DFT results

tetragonal Ti-Rh-In compound TiRh3In2 in P4/mmm by HSE06 -> density of states within about 0.4 eV of the Fermi energy 0.306 states/eV per atom
Sr3Si5 in P31m, Sn substituting for Si (8-fold site), 1 in 15 by MS-B86bl -> density of states within about 0.4 eV of the Fermi energy 0.296 states/eV per atom
tetragonal vanadium nickel germanide (V2Ni9Ge) in P4/mmm, neutral missing nickel atom (site 2 of 4), 48-atom cell by r2SCAN+rVV10 -> density of states within about 0.4 eV of the Fermi energy 0.838 states/eV per atom, spin polarization near the Fermi level 39.50 %, cell spin magnetic moment 6.388 μ_B, largest single-site spin moment (m_max) 0.804 μ_B
hexagonal Mg-Zn-Ga compound Mg14ZnGa in P-6m2, neutral missing magnesium atom (next to 10 Mg and 2 Zn), 48-atom cell by r2SCAN (remark: doubtful) -> density of states within about 0.4 eV of the Fermi energy 0.331 states/eV per atom
tetragonal iridium indium selenide (Ir4InSe8) in I-4m2, platinum at the iridium position, 1 in 8 by HSE06 -> density of states within about 0.4 eV of the Fermi energy 0.392 states/eV per atom
monoclinic barium silver oxide (Ba4Ag2O) in P2_1/m, neutral missing silver atom (site 1 of 2), 28-atom cell by BLYP -> density of states within about 0.4 eV of the Fermi energy 0.658 states/eV per atom
tetragonal lanthanum cobalt palladium germanide (La2CoPd3Ge4) in P4mm, calcium at the lanthanum position (18-fold site), 1 in 8 by HSE06 -> density of states within about 0.4 eV of the Fermi energy 0.475 states/eV per atom
monoclinic scandium zirconium oxide (Sc3ZrO) in Cm, neutral missing oxygen atom (next to 5 Sc and 1 Zr), 30-atom cell by HSEsol -> density of states within about 0.4 eV of the Fermi energy 0.806 states/eV per atom
C15 TiCr2 by r2SCAN+rVV10 -> density of states within about 0.4 eV of the Fermi energy 0.584 states/eV per atom
trigonal niobium(II) sulfide (NbS) in P-3m1, gold at the niobium position, 1 in 18 by GFN1-xTB (tight binding) (remark: doubtful: it relaxed to a cell whose proportions differ from the given one's by over 8%) -> density of states within about 0.4 eV of the Fermi energy 1.456 states/eV per atom
tetragonal Zr-Cu compound Zr5Cu3 in P4/mmm, neutral missing zirconium atom (site 3 of 3), 32-atom cell by r2SCAN -> density of states within about 0.4 eV of the Fermi energy 0.956 states/eV per atom
ScNiP in Pnma by AM05 -> density of states within about 0.4 eV of the Fermi energy 0.287 states/eV per atom